DFT results

[PBE0-D3(BJ)//ωB97X-D3(BJ)] gas-phase electron-impact dissociative ionization CClI₂ + e⁻ → Cl⁺ + CI₂ + 2e⁻ (remark: not checked against measurements): thermochemical threshold energy at 0 K = 16.27 eV
[r2SCAN-D4//ωB97X-D3(BJ)] the gas-phase dissociative ionization e⁻ + SiH3(tBu) → SiH3⁺ + tBu + 2 e⁻ (remark: not checked against measurements): thermochemical threshold energy at 0 K = 11.28 eV